DFT results

Formula & System & Theory & Remark & Result \\
\hline
Pd on Mo's site in amorphous Mo2C & mean over sites & RPBE on r2SCAN geometries & not checked against measurements; a learned potential made the glass; sites were chosen for an easy hop of the host's atom & defect-pair binding energy with a neighbouring V_Mo (positive: attractive, negative: repulsive) 0.43 eV \\
Re substituted at the Mo position in non-crystalline Mo$_{2}$C & averaged over sites & RPBE on r2SCAN geometries & not checked against measurements; a learned potential made the glass; sites were chosen for an easy hop of the host's atom & defect-pair binding energy with a neighbouring V_Mo (positive: attractive, negative: repulsive) 0.05 eV; migration barrier into a neighboring Mo vacancy 1.15 eV; ΔQ relative to Mo self-diffusion (ΔE$_{m}$ − E$_{b}$, vacancy mechanism, E$_{b}$ > 0 for attraction) 0.28 eV \\